Calculated properties

formula & space group & system & theory & remark & result \\
\hline
Ir$_{2}$WSi$_{2}$ & #164 & - & r2SCAN+rVV10 & - & density of states within about 0.2 eV of the Fermi level 0.616 states/eV per atom \\
Pt$_{2}$FeMn & #119 & - & DFT (PBEsol) & - & density of states within about 0.2 eV of the Fermi level 0.750 states/eV per atom; mean Fermi velocity 3.069 10⁵ m/s; spin polarisation near the Fermi level 55.80 %; largest spin moment on one atom 3.388 μB \\
Hf2V3Co & R-3m & +2% uniaxial strain along [11-20] & AM05 & - & density of states within about 0.2 eV of the Fermi level 0.830 states/eV per atom \\
TiPt6Pd & P4/mmm & -2% biaxial strain in the (001) plane & LAK & - & density of states within about 0.2 eV of the Fermi level 0.821 states/eV per atom \\
AlMgBa & #139 & - & r2SCAN+SOC & - & density of states within about 0.2 eV of the Fermi level 0.634 states/eV per atom \\
PtMn$_{3}$ & #194 & - & DFT (r2SCAN) & doubtful: a missing or small moment may come from starting with too little spin, or none & density of states within about 0.2 eV of the Fermi level 0.476 states/eV per atom \\
Al$_{3}$InNSb$_{3}$ & #160 & - & DFT (LDA) & - & density of states within about 0.2 eV of the Fermi level 0.342 states/eV per atom \\
Mn$_{6}$N & #162 & - & r2SCAN+rVV10 & - & density of states within about 0.2 eV of the Fermi level 1.002 states/eV per atom \\
cubic ReO$_{3}$ & #221 & +1% strain applied along the [111] axis & WC & - & density of states within about 0.2 eV of the Fermi level 0.221 states/eV per atom; mean Fermi velocity 8.666 10⁵ m/s; energy relative to the unstrained cell 0.806 meV/atom; uniaxial stress, positive in tension 1.937 GPa \\
ZrCu2Ni2Ga & Imm2 & -1% biaxial strain in the (001) plane & vdW-DF & - & density of states within about 0.2 eV of the Fermi level 0.720 states/eV per atom \\
NiRhCaGe$_{2}$ & #119 & - & DFT (PBEsol) & - & density of states within about 0.2 eV of the Fermi level 0.610 states/eV per atom; shear modulus (Hill average) 43.93 GPa; Young's modulus (Hill average) 115.7 GPa; elastic constant C11 153.3 GPa; elastic constant C12 60.25 GPa; elastic constant C13 92.56 GPa \\
ZrLiSe$_{2}$ & #164 & -1.5% strain applied along the [0001] axis & r2SCAN+SOC & - & density of states within about 0.2 eV of the Fermi level 0.410 states/eV per atom; mean Fermi velocity 5.124 10⁵ m/s; energy relative to the unstrained cell 1.266 meV/atom; uniaxial stress, positive in tension -1.351 GPa \\
Zr2GeAsTe2 & P-4m2 & - & r2SCAN+D3(BJ) & - & density of states within about 0.2 eV of the Fermi level 0.296 states/eV per atom \\
Zn$_{2}$AgAu$_{2}$Ca & #164 & - & DFT (PBEsol) & - & density of states within about 0.2 eV of the Fermi level 0.333 states/eV per atom; shear modulus (Hill average) 29.14 GPa; Young's modulus (Hill average) 77.48 GPa; elastic constant C11 156.1 GPa; elastic constant C12 90.39 GPa; elastic constant C13 53.17 GPa \\
Ga$_{2}$Ti$_{6}$C & #189 & - & GAM & - & density of states within about 0.2 eV of the Fermi level 0.625 states/eV per atom \\
HfAlSi & P3212 & - & HISS & - & density of states within about 0.2 eV of the Fermi level 0.507 states/eV per atom \\
InCa$_{3}$O & #221 & - & hybrid DFT (HSE06) & - & density of states within about 0.2 eV of the Fermi level 0.528 states/eV per atom \\
AuCuTe$_{2}$ & #156 & - & hybrid DFT (HSE06) & - & density of states within about 0.2 eV of the Fermi level 0.547 states/eV per atom; mean Fermi velocity 6.440 10⁵ m/s \\
Al$_{2}$Ag$_{2}$La & #139 & - & r2SCAN+SOC & - & density of states within about 0.2 eV of the Fermi level 0.558 states/eV per atom \\
Au$_{4}$SnSiBi$_{4}$ & #6 & - & hybrid DFT (HSE06) & - & density of states within about 0.2 eV of the Fermi level 0.303 states/eV per atom \\
GaPdSr & #187 & - & DFT (r2SCAN) & - & density of states within about 0.2 eV of the Fermi level 0.635 states/eV per atom; Drude plasma energy (mean over directions) 5.624 eV; Drude plasma energy (in the basal plane) 6.213 eV; Drude plasma energy (along c) 4.204 eV; resistivity times mean free path, ρλ (mean over directions) 11.62 10⁻¹⁶ Ω m²; resistivity times mean free path, ρλ (in the basal plane) 9.989 10⁻¹⁶ Ω m² \\
Pt$_{3}$SnGe$_{2}$ & #191 & - & DFT (r2SCAN) & doubtful & density of states within about 0.2 eV of the Fermi level 0.466 states/eV per atom \\
PdNi8 & I4/mmm & - & optB88-vdW & - & density of states within about 0.2 eV of the Fermi level 1.666 states/eV per atom; spin polarisation near the Fermi level -79.34 %; largest spin moment on one atom 0.638 μB \\
GaHgRhIr & #216 & - & optB86b-vdW & - & density of states within about 0.2 eV of the Fermi level 0.373 states/eV per atom; mean Fermi velocity 6.006 10⁵ m/s \\
SnCSi & #44 & - & OFR2 & - & density of states within about 0.2 eV of the Fermi level 0.205 states/eV per atom \\
CaMgZn2In & I-4m2 & on the lattice of CaMgZn2Al & rVV10 & - & density of states within about 0.2 eV of the Fermi level 0.479 states/eV per atom \\
CuCoWTi & #47 & +2% strain applied along the [001] axis & DFT (r2SCAN) & - & density of states within about 0.2 eV of the Fermi level 0.841 states/eV per atom; mean Fermi velocity 3.941 10⁵ m/s \\
AuKCs$_{2}$F$_{6}$ & #225 & at the lattice parameters of Cs$_{2}$KCuF$_{6}$ & HSEsol & doubtful: a missing or small moment may come from starting with too little spin, or none & density of states within about 0.2 eV of the Fermi level 0.960 states/eV per atom \\
AuAg$_{2}$Ti & #139 & - & optB88-vdW & - & density of states within about 0.2 eV of the Fermi level 0.847 states/eV per atom; mean Fermi velocity 2.619 10⁵ m/s; spin polarisation near the Fermi level 9.03 %; largest spin moment on one atom 0.395 μB \\
AuNb$_{3}$ & #65 & - & DFT (PBEsol) & - & density of states within about 0.2 eV of the Fermi level 0.685 states/eV per atom; mean Fermi velocity 4.659 10⁵ m/s; Drude plasma energy (mean over directions) 5.736 eV; resistivity times mean free path, ρλ (mean over directions) 9.290 10⁻¹⁶ Ω m² \\
Zn$_{2}$AgSc & #225 & - & DFT (LDA) & - & density of states within about 0.2 eV of the Fermi level 0.348 states/eV per atom; mean Fermi velocity 6.021 10⁵ m/s \\
La$_{4}$PAsSb$_{2}$ & #10 & -1% strain applied along the [001] axis & DFT (PBEsol) & - & density of states within about 0.2 eV of the Fermi level 0.146 states/eV per atom; energy relative to the unstrained cell 0.670 meV/atom; uniaxial stress, positive in tension -0.732 GPa \\